Computed values

Calculations on monoclinic Sc4PNS2 (P2/m) with DFT (r2SCAN) yield a field gradient Vzz (P) of 0.33 ×10²¹ V/m², a field gradient's asymmetry (P) of 0.06, a field gradient Vzz (N) of -0.74 ×10²¹ V/m², a field gradient's asymmetry (N) of 0.58, a quadrupole coupling size (N) of 0.363 MHz and a highest NQR line (N) of 0.325 MHz. With r2SCAN+rVV10 shifted to the HSE06 gap, we obtain for C16H22N2O4S (P1) a refractive index at 589 nm (at 55° from a) of 1.61, a refractive index at 589 nm (at 39° from c) of 1.72 and a refractive index at 589 nm (at 37° from a) of 2.64.